Calculated properties

α-Al₂O₃(0001) (hydroxylated, bridging OH: 15.3 nm⁻²), band of the umbrella of CH3 bonded to Si (3 modes per cell) at the reacting site after the step O-H* + SiMe3Cl → O-SiMe3* + HCl, 1.4 nm² supercell | GGA-PBEsol (remark: not checked against measurements; the product may have lower forms; rough, from few k-points) | infrared intensity (per cell, summed over both in-plane directions): 96 km/mol
β-Si₃N₄(0001) (NH₂: 6.0 nm⁻², NH: 6.0 nm⁻²), band of the Hf-O stretch of O bonded to C and Hf (mixed with the torsion of NH2 bonded to Si; one mode per cell) at the reacting site after the step N-H* + Hf(MeCp)2Me(OMe) → N-Hf(MeCp)2(OMe)* + CH4, 1.5 nm² supercell | GGA-PBEsol (remark: not checked against measurements; the product may have lower forms; less sure, as it couples to atoms that were held) | infrared intensity (per cell, field normal to the surface): 0.4 km/mol
dried amorphous SiO2, with strained, exposed Si and 1.4 free OH per nm², band of the rock of CH3 bonded to Si (mixed with the antisymmetric Si-C stretch of CH3 bonded to Si; the 2nd highest in wavenumber of 3 such; 2 modes per cell) at the reacting site after the step O-H* + SiMe3(NMe2) → O-SiMe3* + HNMe2, 1.5 nm² cell | r2SCAN+rVV10 (remark: not checked against measurements; one small patch, and a learned potential made the glass; the product may have lower forms) | infrared intensity (per cell, field normal to the surface): 17 km/mol
(2×1) reconstruction of clean Si(001), band of the O-H stretch of OH bonded to Si (one mode per cell) at the reacting site after the step H2O(g) → OH* + H* (at the two atoms of one dimer (bare Si and bare Si)), 2.4 nm² supercell | GGA-PBEsol (remark: not checked against measurements; the product may have lower forms) | infrared intensity (per cell, field normal to the surface): 13 km/mol
hydroxylated wz-ZnO(0001) with 5.6 OH per nm² in bridging positions, band of the O-H stretch of OH bonded to Mo and Zn (one mode per cell) at the reacting site after the step O-H* + MoO2Cl2 → O-MoO2Cl* + HCl, 1.1 nm² supercell | r2SCAN+rVV10 (remark: not checked against measurements; the slab has an unscreened polarization field; the product may have lower forms) | infrared intensity (per cell, field normal to the surface): 0.3 km/mol
(101̄0) surface of AlN with one NH₂ group bonded to each outermost aluminum and one hydrogen atom to each outermost nitrogen, band of the N-H stretch of weakly hydrogen-bonded NH bonded to three Al (one mode per cell) at the reacting site after the step N-H* + HfCl4 → N-HfCl3* + HCl, 0.9 nm² supercell | r2SCAN+rVV10 (remark: not checked against measurements; noisy force constants; the product may have lower forms) | infrared intensity (per cell, field normal to the surface): 32 km/mol
pristine Cu(111) slab, band of the bend of NH bonded to C and two Cu (the highest in wavenumber of 4 such; one mode per cell) at the reacting site after the step aniline → NHPh* + H* (aniline dissociates at a bond to H), 0.9 nm² supercell | r2SCAN+rVV10 (remark: not checked against measurements; the product may have lower forms) | infrared intensity (per cell, field normal to the surface): 3.9 km/mol
H-saturated Si₀.₅Ge₀.₅(100)-(2×1) with one H per dimerized surface atom, band of the antisymmetric Hf-N stretch of N bonded to two C and Hf (mixed with the rock of CH3 bonded to N; 2 modes per cell) at the reacting site after the step Si-H* + Hf(NMe2)4 → Si-Hf(NMe2)3* + HNMe2, 1.2 nm² supercell | GGA-PBEsol (remark: not checked against measurements; one random arrangement of the alloy; the product may have lower forms) | infrared intensity (per cell, field normal to the surface): 0.2 km/mol
hydroxylated (1̄11) surface of monoclinic HfO₂ with 2.3 terminal OH/nm² and 2.3 bridging OH/nm², band of the Hf-Cl stretch of Cl bonded to two Hf (one mode per cell) at the reacting site after the step O-H* + O-HfCl3* → (O)2HfCl2* + HCl (earlier: HfCl4 binds at O-H and loses Cl as HCl), 1.3 nm² supercell | r2SCAN+rVV10 (remark: not checked against measurements; the product may have lower forms) | infrared intensity (per cell, field normal to the surface): 7.8 km/mol
pristine Ru(0001) slab, band of the symmetric Mo-O stretch of O bonded to Mo and Ru (one mode per cell) at the reacting site after the step MoO2Cl2 → MoO2Cl* + Cl*, 1.0 nm² supercell | r2SCAN+rVV10 (remark: not checked against measurements; the product may have lower forms) | infrared intensity (per cell, field normal to the surface): 1.3 km/mol
one-third dissociated H₂S monolayer on zinc-blende ZnS(110) (one molecule per surface Zn, fragments SH and H), band of the Zn-S stretch of SH bonded to Zn (2 modes per cell), 1.2 nm² supercell | rev-vdW-DF2 (remark: not checked against measurements) | infrared intensity (per cell, field normal to the surface): 3.9 km/mol
Ge(100)-(2×1) with the dangling bond of each dimer atom saturated by H, band of the rock of CH3 bonded to N (the 3rd highest in wavenumber of 3 such; 6 modes per cell) at the reacting site after the step Ge-H* + Hf(NMe2)4 → Ge-Hf(NMe2)3* + HNMe2, 1.3 nm² supercell | GGA-PBEsol (remark: not checked against measurements; the product may have lower forms; rough, from few k-points) | infrared intensity (per cell, summed over both in-plane directions): 12 km/mol